Simulation summary

Crystal	System	Functional	Remark	Switching barrier Eb [meV per formula unit]
polar orthorhombic (Pca21) ZrO2 with Si on 6.25% of the cation sites	(111) film at +1% biaxial strain, one quasi-random Zr30Si2O64 cell, uniform polarization reversal with oxygen crossing the cation planes, through Pbcm	HSE06 on r2SCAN+rVV10 geometries	not checked against measurements; the polar phase is strongly distorted	214.4
polar orthorhombic (Pca21) HfO2 with Sr on 6.25% of the cation sites and compensating vacancies on 3.12% of the O sites	stress-free, one quasi-random Hf30Sr2O62 cell, lowest unconstrained path found for polarization reversal in 32 formula units	HSE06 on r2SCAN+rVV10 geometries	not checked against measurements	33.2